Calculated properties

With r2SCAN, we obtain for Ba3Cu3Ga8 (space group Immm, No. 71) a 5p orbital population per Ba atom (occupied states) of 5.9, a Ba 5p-band center vs. EF (occupied states) of -13.90 eV, a 3d orbital population per Cu atom (occupied states) of 9.7, a Cu 3d-band center vs. EF (occupied states) of -3.42 eV, a 4s orbital population per Ga atom (occupied states) of 1.2 and a Ga 4s-band center vs. EF (occupied states) of -6.33 eV. With r2SCAN, we obtain for Hf3TaZn2 (space group P4/mmm) a CIE L* of 77, a CIELAB a* of 0.00, a CIE 1976 b* coordinate of 1 and a CIE 1976 a,b chroma of 1. Calculations on HfZrCu (space group P4/mmm) with r2SCAN yield a shear modulus of elasticity of 54.6 GPa, a Young's modulus E of 142 GPa, a Poisson's ratio of 0.30, a crystal density of 9.75 g/cm³, a K of 121 GPa and an AU of 0.37. Calculations on CrZrF6 (space group I4/mmm) with r2SCAN+U yield a 3d orbital population per Cr atom (occupied states) of 4.2, a chromium 3d band centre (filled states only, valence band top at zero) of -1.82 eV, a 4d orbital population per Zr atom (occupied states) of 1.5, a zirconium 4d band centre (filled states only, valence band top at zero) of -7.43 eV, a 2p orbital population per F atom (occupied states) of 5.6 and a fluorine 2p band centre (filled states only, valence band top at zero) of -6.47 eV. Calculations on Cs2RbSe4U (space group P2/m, No. 10) with r2SCAN+rVV10 shifted to the HSE06 gap yield a real part of the refractive index at 589 nm with the electric field 50° off the a axis of 2.25, a 589 nm refractive index for polarization 33° off the c-axis of 2.46 and a n (E ∥ b, λ = 589 nm) of 2.64. Calculations on SeTe2 (space group P63/mmc, No. 194) with r2SCAN+rVV10 yield an E_f of 0.10 eV/atom. With HSE06, we obtain for RbBa2(N3)5 (space group P2/c) a calculated minimum direct band gap of 5.18 eV and a calculated band gap including spin-orbit coupling of 5.10 eV. Calculations on AsPdTi (space group Pnma, No. 62) with r2SCAN yield a resistivity × MFP, worst axis of 56.9 ×10⁻¹⁶ Ω m² and a charge-current spin polarization Pj of 21 %. Calculations on Cs4BaU3S12 (space group Im-3m) with r2SCAN+rVV10 yield a shortest U–S bond length of 2.40 Å, a shortest Ba–S bond length of 2.93 Å and a shortest Cs–S bond length of 3.77 Å. With r2SCAN+U+rVV10, we obtain for Br8Co2Cs3 (space group R-3m, No. 166) an E_f of -1.25 eV/atom. Calculations on PtRh9Ru2 (space group P4/mmm, No. 123) with r2SCAN yield a bare plasma frequency ωpl of 6.79 eV, an RMS Fermi velocity of 4.68 ×10⁵ m/s, a ρ0 × λ of 5.36 ×10⁻¹⁶ Ω m², a minimum plasma energy ħω_p of 5.36 eV, a largest intraband plasma frequency of 7.40 eV and a product of resistivity and electron mean free path along the most favourable axis of 4.56 ×10⁻¹⁶ Ω m². With r2SCAN, we obtain for Ti8GeBi2 (space group C2/m) a total spin moment (SOC included) of 1.06 μB per formula unit. Calculations on Co2Sc5 (space group C2/c, No. 15) with r2SCAN yield an avg. Im ε_inter for λ from 800 to 2500 nm of 33. With r2SCAN, we obtain for cubic O3SnSr (space group Pm-3m, No. 221) a B/G ratio of 1.64, a vl of 6.92 km s⁻¹, a transverse acoustic velocity of 4.02 km s⁻¹, an average sound velocity of 4.46 km s⁻¹, a Debye temperature (ΘD) of 559 K and an amorphous limit of the lattice thermal conductivity of 1.5 W m⁻¹ K⁻¹. Calculations on BiV (space group Pmma, No. 51) with r2SCAN+rVV10 yield a total spin moment (SOC included) of 0.06 μB per formula unit. With r2SCAN shifted to the HSE06 gap, we obtain for K2Be2Si3O9 (space group P21/c) a n (E ∥ b, λ = 589 nm) of 1.55, a 589 nm refractive index for polarization 6° off the c-axis of 1.55 and a refractive index nearly perpendicular to (100) at a wavelength of 589 nm of 1.56.